Cu2O(100) with 5.6 bridging OH per nm² (a model of copper's native oxide) versus amorphous SiO2 with 4.1 OH per nm², initial uptake of tricarbonyl(trimethylenemethane)ruthenium after the inhibitor butanethiol (100 Pa; a full layer wherever it stays), precursor at 10 Pa by transition-state theory on r²SCAN+rVV10 (no better than guessing on published processes) (remark: this method missed its lab check on sticking probabilities; first steps on ideal surfaces, not a film's selectivity; one patch of a glass that a learned potential made; the limits are for a further step that takes 1 s or no time; the reference surface relaxed to a lower form; the slab has a lower form; this approach missed its lab check on selectivity; uptake on oxidised Cu may be too low) -> lower-bound estimate of the decadic logarithm of the uptake-rate ratio of oxidised Cu to SiO2 at 250 °C -52.3, lower-bound estimate of the decadic logarithm of the uptake-rate ratio of oxidised Cu to SiO2 at 350 °C -43.7, upper limit of lg(R_Cu,ox/R_SiO2) at T = 250 °C -50.8, upper limit of lg(R_Cu,ox/R_SiO2) at T = 350 °C -40.5